Computed values

According to PBEsol, ordered NaBr0.5Cl0.5 (P4/mmm, no. 123) has a calculated band gap of 4.48 eV. At the PBEsol level, TiCl2 (Fm-3m, no. 225) shows a calculated band gap of 0.84 eV. According to GW (G0W0 from PBE), ordered Na0.5Li0.5Cl (P4/mmm, no. 123) has a calculated band gap of 8.30 eV. At the PBE level, wurtzite MgO shows a calculated band gap of 3.42 eV. When MgO (rock-salt, Fm-3m) is measured, the band gap is 7.8 eV (approximate).